Computed values

## NbCr2Se6 (C2/m, monoclinic), 2D slab, 2 layers thick
rVV10 results
N(E) within ~0.2 eV of EF: 0.431 states/eV per atom
spin polarisation in the vicinity of the Fermi level: 59.37 %
largest local spin magnetic moment μ_spin: 2.567 μ_B

## GeSi3C (R-3m, rhombohedral), (11-20) facet, film thickness 3.6 Å
r2SCAN results
remark: doubtful
N(E) within ~0.2 eV of EF: 0.458 states/eV per atom

## SrCu2As2, (100) film, about 11 Å thick (on the ordered crystal's own axes)
TASK results
N(E) within ~0.2 eV of EF: 0.297 states/eV per atom

## MgRu2Al3, thin (110)-oriented layer, ca. 9 Å thick, in the ordered crystal's own setting, outermost Al sites occupied by In
HSE06 results
remark: doubtful
N(E) within ~0.2 eV of EF: 0.321 states/eV per atom